Compound	Symmetry	System	Functional	Remark	Result
p-OSG (SiCOH) with 2 CH3 per 3 Si (cell composition Si27C18O45H54)	-	reaction Si-CH3 + CH3OH → Si-OCH3 + CH4 of one molecule with one Si-CH3 bond, at the top of the barrier for cleaving one typical 1.83 Å bond between the attacked Si center with 3 O and 1 C ligands and a leaving C connected to 3 H and 1 Si at 110, 110 and 112 degrees to that bond	r2SCAN+rVV10	the glass is a bond-switching model	magnitude of the imaginary frequency with all other glass atoms fixed 1080 1/cm; Si(attacked)–C(leaving) distance 2.19 angstrom; distance of the molecule's oxygen atom from the attacked silicon atom 1.81 angstrom; distance between the attacking molecule's oxygen and the transferring hydrogen 1.22 angstrom; internuclear distance r from the migrating H to the leaving-group C 1.35 angstrom
α-cristobalite SiO2(101) at a hydroxyl coverage of 4.9 nm⁻² (one OH per silanol Si)	-	reaction O-AlMe(OiPr)* + N2H4 → O-Al(OiPr)(NHNH2)* + CH4 (co-reactant's ligand exchange; following O-H* + AlMe2(OiPr) → O-AlMe(OiPr)* + CH4; the grafted Al is bonded to one O and one OH of the surface), slab area 1.63 nm² per cell	transition-state theory on HSE06-D3(BJ)//r2SCAN+rVV10 with a CCSD(T) cluster correction	r2SCAN+rVV10 missed its lab check on barriers	log10 of the rate constant (s⁻¹) for reaction from the adsorbed state at 300 °C -1.2; log10 of the rate constant (s⁻¹) for reaction from the adsorbed state at 400 °C 0.9
monoclinic ZrO2	P21/c	Cl on O's site next to N on O's site, charge +3, spin 1/2, on the O site with 3 Zr at a mean 2.09 Å and the O site with 3 Zr at a mean 2.09 Å, about C1 symmetry, nucleus: O with 1 N at 1.37 Å and 3 Zr at 2.26 to 2.29 Å, 1.37 Å from the atom with the most spin	r2SCAN on HSE06 geometries	-	¹⁷O quadrupolar coupling constant CQ -11.1 MHz; ∫(ρ↑ − ρ↓) dV over the atom's Voronoi cell 0.134 electrons
amorphous oxide with a metal composition of In:Ga:Zn = 2:3:1	-	Ga atom (with a share of the trapped electrons; neighbours O at 1.87, 1.87 and 1.88 Å; nearest metal Ga at 2.44 Å; 1.56 Å from the defect) at an O vacancy (charge 0; the missing O was bonded to 2 Ga and 1 Zn; nearest metals Ga at 1.6 Å, Ga at 1.7 Å, Zn at 2.7 Å, Ga at 3.4 Å and Zn at 3.5 Å)	LAK ΔSCF on r2SCAN geometries	not checked against measurements; a learned potential made the glass	Ga 2p XPS binding energy shift vs. the mean over Ga atoms in the defect-free film -0.25 eV
(Zn, Hf)-codoped w-AlN with Zn on 16.7% and Hf on 16.7% of cation sites	-	biaxially strained (0%) (0001) film, single Al32Zn8Hf8N48 SQS, coherent polarization reversal through the layered hexagonal phase	r2SCAN+rVV10	-	average anion displacement relative to the cations 1.144 angstrom; effective charge per anion over the polarization reversal path -2.97 e
InGaZnO4	P2/m	interstitial O next to interstitial O, with its cations ordered, net spin 0 μB at charge 0 and 1 μB at charge -1, in a metastable form at charge 0	HSE06 hybrid DFT	it has rearranged away from the named sites; one charge is never the lowest (negative U); the pair isn't bound at some charges	transition level ε(0/-) measured from the VBM 2.27 eV; transition level ε(0/-) measured down from the CBM 0.75 eV
bare W(110)	-	ordered monolayer of the carboxylic acid C3H6O2 (R-COOH → RCOO* + ½ H2, R = ethyl), 3.54 molecules per nm², 1 per cell	rev-vdW-DF2	this kind of calculation missed its lab check; such changes were mostly too negative; a carboxylate has bent over, and binds through its carbon too	ΔΦ -1.10 eV
Al substituting for Co at the coincidence interface of Si-terminated CoSi2(111) with bcc Ta(110)	-	Co site, d = 1.5 Å from interface, 1.22 nm²/solute atom, surface cells 5:8, twist θ = 24.7°, ε(Ta) = 0.5% and -1.5%	r2SCAN meta-GGA	not checked against measurements; an idealized interface, with no sites tried inside the Ta	energy of the segregated solute minus that of the solute on a substitutional site in bulk CoSi2 -0.22 eV
the aqueous cleavage of the Si-O bond of Si(OH)2F-OSiH3 (a cluster model of SiO2) by HF	-	1 further explicit water, etchant at 1 mol/L, associative path	LC-ωPBE-D3(BJ)/SMD//B3LYP-D4	this method missed its lab check; in ωB97M-V/SMD it lies below a neighboring minimum, so is no barrier from that side	Gibbs energy ΔG of the Si–O bond-breaking transition state TS3 at 25 °C referenced to infinitely separated reactants 39.8 kJ mol⁻¹
Zr(NMe2)4 adsorbed on hydroxylated monoclinic HfO2(001), with 7.6 bridging OH per nm²	-	adsorbed without dissociation, 0.95/nm²	r2SCAN+rVV10	at best metastable, as a reacted form is lower in r2SCAN+rVV10	substrate deformation energy E_def,sub 1.53 eV; molecular deformation energy on adsorption 2.56 eV; adsorbate-surface interaction energy E_int at the adsorbed geometry -6.52 eV; nonlocal dispersion contribution to the adsorption energy -1.22 eV
Mo(111)/w-Al0.86B0.14N(0001)/Mo(111) capacitor in short circuit	-	8 cation planes thick, ordered alloy with zigzag chains of the rarer cation, bcc Mo strained to fit the film, abrupt single-domain model, planes counted from the interface that the polarization points away from	r2SCAN+rVV10	not checked against measurements	mean Bader charge per cation in cation plane 1 2.36 e; mean Bader charge per cation in cation plane 2 2.36 e; mean Bader charge per cation in cation plane 3 2.36 e; mean Bader charge per cation in cation plane 4 2.36 e; mean Bader charge per cation in cation plane 5 2.36 e; mean Bader charge per cation in cation plane 6 2.36 e
As vacancy near the interface of In0.5Ga0.5As strained in-plane to the InP(001) lattice	-	9.6 angstroms inside the In0.5Ga0.5As from interface 2, at a site with 2 Ga and 2 In bonds	HSE06 hybrid DFT	one site in one model; one charge is only metastable; the defect moves or rebonds away from this site; not converged with the cell's size; this method missed its lab check	(-1/-3) charge transition level above the VBM of In0.5Ga0.5As 1.05 eV; CTL (-1/-3) depth below the In0.5Ga0.5As CBM -0.54 eV; (-1/-3) charge transition level above the VBM of InP 1.52 eV; CTL (-1/-3) depth below the InP CBM -0.19 eV; (-2/-3) charge transition level above the VBM of In0.5Ga0.5As 0.96 eV; CTL (-2/-3) depth below the In0.5Ga0.5As CBM -0.44 eV
bare Si0.5Ge0.5(100) slab with surface dimers buckled in a p(2 × 2) pattern	-	surface Ge atom (bonded to 3 Si, and to Ga of the adsorbate; 0.3 Å below the adsorbate-free surface's top heavy atom) beside reacted GaEt3 (split into C4H10Ga (on Ge) and C2H5 (on Si)), coverage 0.82 × 10¹⁴ cm⁻²	r2SCAN on r2SCAN+rVV10 geometries	one random arrangement of the alloy; other products may be lower	Bader charge on Ge in the ground state -0.37 e; Q_Bader of Ge (final state, incl. core-hole charge) -0.94 e
NbBr5 + (CH3)2NNH2 → Nb(CH3N(CH3)NH)Br4 + HBr (protonolysis, gas phase)	-	-	PW6B95-D3(BJ)//ωB97X-D3(BJ)	the same calculation in ωB97M-V missed its lab check on transition metals' reaction enthalpies	298 K reaction enthalpy -34.1 kJ mol⁻¹
Si-Si bond-breaking attack of OH⁻(aq) on the Si(SiH3)2(OH)-SiH3 cluster model of silicon	-	no explicit water beyond the model, etchant concentration 1 mol·L⁻¹, associative mechanism	ωB97M-V/SMD//B3LYP-D4	this method missed its lab check; with so few waters the separated reactants lie too high, so the etchant seems too reactive	Gibbs energy change ΔG for forming the prereaction complex from the separated reactants at 25 °C -53.3 kJ mol⁻¹; Gibbs free energy difference ΔG at 25 °C of transition state 1 (Si-O formation accompanied by H transfer) with respect to the sum of the isolated reactants 4.8 kJ mol⁻¹; Gibbs free energy of the first intermediate (adduct) relative to the separated reactants at 25 °C -42.6 kJ mol⁻¹; free energy of the Si–Si cleavage transition state TS2 at 25 °C relative to the reactants at infinite separation -30.0 kJ mol⁻¹; G(INT2) − G(separated reactants) at 25 °C (bond broken, new group on the center) -51.5 kJ mol⁻¹; Gibbs free energy change at 25 °C from the isolated reactants to the third transition state (transfer of hydrogen) -43.6 kJ mol⁻¹
reaction Ru(hfac)2(CO)2* → Ru(hfac)2(CO)* + CO* on Ru(0001) precovered with 3.8 NH per nm²	-	1.59 nm² cell, hfac: hexafluoroacetylacetonate	harmonic transition-state theory on optB88-vdW//rev-vdW-DF2	the same calculation in rev-vdW-DF2 missed its lab check on clean surfaces' barriers; any barrier to entering the layer is left out; may be too fast, as any rise to the separated fragments isn't counted	log10 of the reactive uptake coefficient at 300 °C, excluding site blocking by the layer 0.0
fcc gold	-	vacancy-assisted diffusion of substitutional tin on gold sites, path: the lowest for long-range travel	DFT (PBEsol)	a rival form or path lies close; this method missed its lab check	energy barrier to migration with the cell volume changed hydrostatically by -1.5% 0.741 eV; energy barrier to migration with the cell volume changed hydrostatically by +1.5% 0.650 eV; Em at -2% biaxial (111) in-plane strain, most favourable orientation 0.719 eV; Em at +2% biaxial (111) in-plane strain, most favourable orientation 0.647 eV; Em under [100] uniaxial stress at -1% strain (most favourable orientation) 0.674 eV; Em under [100] uniaxial stress at +1% strain (most favourable orientation) 0.645 eV
cubic diamond (carbon)	-	Ir_C, defects of charge -1 at 1 × 10²⁰ cm⁻³, no scattering by free electrons or holes	HSE06 (partly with r2SCAN force constants) + T-matrix and Boltzmann transport	the same calculation in r2SCAN missed its lab check on dopants that give free carriers; from a small supercell, whose images affect the defect strongly; the force constants are rough	lattice contribution to the thermal conductivity at 200 K 427 W m⁻¹ K⁻¹; lattice contribution to the thermal conductivity at 400 K 389 W m⁻¹ K⁻¹; lattice contribution to the thermal conductivity at 600 K 378 W m⁻¹ K⁻¹
an O vacancy near the interface of orthorhombic Hf0.5Zr0.5O2(100) on amorphous Al2O3	-	4.2 Å into the amorphous Al2O3 from interface 1, at a site bonded to 3 Al	r2SCAN meta-GGA	one site in one model; a metastable level in HSE06; the same calculation in HSE06 missed its lab check	E(+1/0) − Ev, orthorhombic Hf0.5Zr0.5O2 2.94 eV
bare TiC(100)	-	ordered monolayer of the carboxylic acid C9H18O2 (R-COOH → RCOO* + ½ H2, R = octyl), 5.36 molecules per nm², 1 per cell	r2SCAN+rVV10 on rev-vdW-DF2 geometries	not checked against measurements	reaction energy per molecule relative to the uncoated surface and gas-phase molecules (negative = favorable) -1.60 eV; bare-substrate work function 4.54 eV
In_P near the Al2O3/InP(001) interface with In termination of the InP	-	4.7 Å into the InP from interface 2, the lower cation-terminated (001) face of InP against Al2O3, at a site bonded to 4 In, Fermi level at the VBM of InP, against tetragonal In and black P	HISS	one site in one model; includes a wider rearrangement of the stack; not converged with the cell's size; a hybrid's energy for a metal is a doubtful reference; not checked against measurements	E_f (q = +4) 0.64 eV; E_f (q = +3) 0.99 eV
LiNbO3-type lithium tantalate	-	Sb_Ta	DD-RSH-CAM	a further charge may be stable	most positive thermodynamically stable charge state 1 e
amorphous oxide with a metal composition of In:Ga:Zn = 2:1:3	-	In atom (bonded to 4 O; 3.06 Å from the defect) at interstitial H (charge -1; as H on metal; nearest metals Zn at 1.6 Å, In at 1.9 Å, In at 3.1 Å, In at 3.3 Å and Zn at 3.5 Å)	r2SCAN meta-GGA	not checked against measurements; a learned potential made the glass; usually not the lowest form at this charge; without the cell's charged background, about 0.2 eV higher per unit of positive charge; with the core hole its sign may differ	initial-state In 1s core-level binding energy shift relative to the In average in the defect-free film 0.07 eV; In 1s binding energy shift in the initial-state approximation, relative to the same atom without the defect 0.01 eV
hydroxyl-covered α-Al2O3(1-102) with terminal OH at 4.1/nm² and bridge-bonded OH at 4.1/nm²	-	band of the Al-O stretch of OH bonded to Al (one mode per cell) at the reacting site before the step O-H* + SiMe3(NMe2) → O-SiMe3* + HNMe2, supercell cross-section 1.2 nm²	rev-vdW-DF2	-	average length of the stretching bonds 1.806 angstrom